Simulation summary

At the r²SCAN+rVV10 level, cubic francium rubidium thallium bromide (Fr2RbTlBr6) (Fm-3m) shows an average QTAIM atomic volume of Fr of 49.9 Å³, an average QTAIM atomic volume of Rb of 25.4 Å³, an average QTAIM atomic volume of Tl of 18.7 Å³ and an average QTAIM atomic volume of Br of 43.5 Å³. According to DFT-r2SCAN, monoclinic intermetallic Pd2Pt4Cu (C2/m) has an average QTAIM atomic volume of Pd of 14.2 Å³, an average QTAIM atomic volume of Pt of 15.9 Å³ and an average QTAIM atomic volume of Cu of 10.6 Å³.